{"compound": "BaNi3FeO8", "space_group": "C2/m", "method": "r2SCAN+U", "mean on-site force constant Φii of Ba [N/m]": 79, "mean on-site force constant Φii of Ni [N/m]": 510, "mean on-site force constant Φii of Fe [N/m]": 254, "mean on-site force constant Φii of O [N/m]": 227}
{"compound": "monoclinic O9 Sr3 Ti1 V2", "space_group": "C2", "method": "r2SCAN+U and HSE06", "ωLO,max [1/cm]": 826}
{"compound": "Ti2ZnN MAX phase", "system": "at 600 K", "method": "r²SCAN", "remark": "metallic, and in good metals electrons carry most of the heat; by r2SCAN, their part is 21 W/(m K) at 300 K; the lattice part leaves out scattering by electrons, so may be too high", "phonon thermal conductivity along the a axis [W m-1 K-1]": 4.8, "κ_lat (b axis) [W m-1 K-1]": 4.8, "κ_lat (c axis) [W m-1 K-1]": 3.6}
{"compound": "monoclinic Ag2 Ga2 S1 Te3", "space_group": "C2", "method": "r2SCAN and r2SCAN+rVV10", "static relative permittivity": 11.6}
{"compound": "Ba2Sb2O2Se3", "space_group": "C2/m", "method": "HSE06 + spin-orbit coupling", "Seebeck coefficient along the most conductive principal axis at 900 K without doping [μV K⁻¹]": -460, "undoped Seebeck coefficient along the second-best conducting direction at 900 K [μV K⁻¹]": 839, "undoped Seebeck coefficient along the third-best conducting direction at 900 K [μV K⁻¹]": 695}
{"compound": "monoclinic Cu2 Ge1 S1 Te3 Zn1", "space_group": "Cm", "method": "r2SCAN + spin-orbit coupling", "remark": "The undoped crystal's own electrons and holes change the coefficient by 10 μV/K or more up to 10¹⁹ per cm³ at 300 K, up to 10²⁰ at 600 K and up to 10²⁰ at 900 K, and the second set's often at heavier doping and lower temperature too. Those values, of which some even have their sign reversed, hang on the overlap, and on giving electrons and holes the same relaxation time. r2SCAN can close a real gap. HSE06 gives these bands a gap of 0.41 eV", "intrinsic conductivity per unit relaxation time (σ/τ) along the best-conducting principal axis at T = 300 K [×10¹⁸ per Ω m s]": 2.9, "intrinsic conductivity per unit relaxation time (σ/τ) along the best-conducting principal axis at T = 600 K [×10¹⁸ per Ω m s]": 5.1, "intrinsic conductivity per unit relaxation time (σ/τ) along the best-conducting principal axis at T = 900 K [×10¹⁸ per Ω m s]": 8.7, "second-largest eigenvalue of the σ/τ tensor at zero doping and 300 K [×10¹⁸ per Ω m s]": 1.5, "second-largest eigenvalue of the σ/τ tensor at zero doping and 600 K [×10¹⁸ per Ω m s]": 3.0, "second-largest eigenvalue of the σ/τ tensor at zero doping and 900 K [×10¹⁸ per Ω m s]": 5.2}
{"compound": "Ca2HfWO6", "space_group": "P21/c", "method": "r2SCAN+U", "one-dimensional rms displacement of Ca atoms at 298 K [angstrom]": 0.084, "one-dimensional rms displacement of Hf atoms at 298 K [angstrom]": 0.056, "one-dimensional rms displacement of W atoms at 298 K [angstrom]": 0.052, "one-dimensional rms displacement of O atoms at 298 K [angstrom]": 0.083}
{"compound": "monoclinic B3 Ba1 Li1 S6", "space_group": "Cc", "method": "r²SCAN", "centre of the most intense infrared absorption band [1/cm]": 886, "IR intensity of the most intense mode [km/mol]": 902, "combined IR intensity of all vibrational modes [km/mol]": 4732, "ωLO,max [1/cm]": 957}